At the rev-vdW-DF2 level, H atom adsorbed on bare TiC(100) (surface coverage 0.82 /nm²) shows a shortest adsorbate–surface H–C distance of 1.13 angstrom.